{"compound": "C13H9NO2", "space_group": "P21", "method": "r²SCAN+rVV10", "m_h* (∥ b) [m₀]": 8.6}
{"compound": "MgTi₁₁O₂₀", "space_group": "Cm", "method": "r²SCAN+U", "electron band mass [m₀]": 4.80}
{"compound": "Li3VO4·8H2O", "space_group": "Pc", "method": "r²SCAN+rVV10", "principal component of the electric field gradient at the vanadium site [×10²¹ V/m²]": 0.86, "asymmetry parameter of the electric field gradient at V": 0.70, "absolute value of the nuclear quadrupole coupling constant of vanadium [MHz]": 1.08, "highest nuclear quadrupole resonance frequency of vanadium [MHz]": 0.219}
{"compound": "AgAu15In4", "space_group": "P4/mmm", "method": "r²SCAN", "mean imaginary dielectric constant ε₂ due to interband transitions at wavelengths of 800 to 2500 nm": 21}